GaN, phosphorus at the nitrogen position complexed with a beryllium interstitial (P_N–Be_i), charge +1, spin 1/2, about Cs symmetry, nucleus: Ga with 3 N at 1.92 Å and 1 P at 2.24 Å, 4.3 Å from the atom with the most spin by HSE06 (remark: this charge is never the stable one; the isotropic part lacks core polarization) → A_iso(⁶⁹Ga) 177 MHz, anisotropic part (A∥ − a_iso)/2 of the ⁶⁹Ga hyperfine interaction 7.97 MHz